First-principles data

compound  space group  method  result
SrAl₄  I4/mmm  PBEsol  phonon-limited resistivity at 300 K 20.8 μΩ cm
L12 Pd₃Pt  Pm3̄m  EAM (force field)  energy of mixing from Pd and Pt in the Fm-3m structure 21.33 meV/atom